Crystal, Case, Theory, Remark, Result
a free-standing (-111) film of 5 cation layers cut from monoclinic (P21/c) HfO2, with 4 × (O replaced by 2 F) on each face per 44 Å² cell, PBEsol on r²SCAN+rVV10 geometries, not checked against measurements, "surface energy σ (mean of both faces, relative to the crystal and free HF and H2O at 0 K) -0.9 J m⁻²; ΔE vs. bulk m-phase (P21/c) and free HF and H2O at 0 K -242.0 meV per cation; total-energy change per oxygen atom of the bare film replaced by 2 F, with uptake of HF and release of H2O (exothermic if negative) -1.406 eV; magnitude of the vacuum potential step across the slab 0.00 eV"
Pca2_1 Hf0.5Zr0.5O2 (010) slab in vacuum (7 cation layers), "polar c axis, layer-by-layer Hf/Zr ordering, no adsorbates", one-shot HSE06 on r²SCAN+rVV10 orbitals and geometries, not checked against measurements, surface energy σ (mean of both faces) 1.9 J m⁻²; energy measured from that of the bulk P21/c monoclinic structure 515.3 meV per cation; E(parent bulk) − E(monoclinic P21/c bulk) 66.1 meV per cation